* RbCrGeS3 (P21/m): DFT-r2SCAN b-axis hole mass mh,b 0.41 m_0, effective hole mass along a direction tilted 19° from the normal to the a–b plane 2.0 m_0, hole band mass in a direction inclined at 19° to [100] 16 m_0
* TlLu2F7 (Cmmm): r²SCAN shifted to the HSE06 gap n∞ 1.59, electronic part of the relative permittivity (εel) 2.53, RI at 589 nm 1.61, birefringence in the long-wavelength limit 0.008, Δn(589 nm) 0.008, νd 58
* CeAm2TaO6 (P21/c): r²SCAN+U electron occupation of the 5d subshell per cerium atom 1.2, VBM-referenced center of mass of the occupied Ce 5d partial DOS -5.59 eV, electron occupation of the 4f subshell per cerium atom 1.2, VBM-referenced center of mass of the occupied Ce 4f partial DOS -0.88 eV, electron occupation of the 6d subshell per americium atom 0.9, VBM-referenced center of mass of the occupied Am 6d partial DOS -5.56 eV
* FeCoNi (I4mm): DFT-r2SCAN NN Co–Ni separation 2.46 Å, first-neighbor distance r(Fe–Fe) 2.46 Å
* V2O3 (P1): r²SCAN+U shifted to the HSE06 gap refractive index at 48° from [001] at a wavelength of 589 nm 2.44, refractive index at 589 nm for light polarized at 37° to a 2.47, refractive index at 589 nm in a direction 10° from the b axis 2.70
* Ca2Cu2Al (C2/c): DFT-r2SCAN interband imaginary permittivity ε″ at 0.5 eV 83, interband imaginary permittivity ε″ at 0.75 eV 56, interband imaginary permittivity ε″ at 1 eV 36, interband imaginary permittivity ε″ at 1.25 eV 27, interband imaginary permittivity ε″ at 1.5 eV 20, interband imaginary permittivity ε″ at 2 eV 11
* Sr3Ca5Mn4Fe4O24 (Cm): r²SCAN+U Sr 4d partial density of states at the Fermi level per eV per Sr atom 0.005, Ca 3d partial density of states at the Fermi level per eV per Ca atom 0.005, Mn 3d partial density of states at the Fermi level per eV per Mn atom 0.060, Fe 3d partial density of states at the Fermi level per eV per Fe atom 0.16, O 2p partial density of states at the Fermi level per eV per O atom 0.13
* Li2MnI4 (I-42m): r²SCAN+U+rVV10 principal component of the electric field gradient at the lithium site 0.049 ×10²¹ V/m², electric field gradient asymmetry η at the lithium nucleus 0.51, size of the Li NMR quadrupolar coupling CQ 0.048 MHz, highest Li NQR frequency 0.025 MHz, principal component of the electric field gradient at the manganese site 1.91 ×10²¹ V/m², electric field gradient asymmetry η at the manganese nucleus 0.00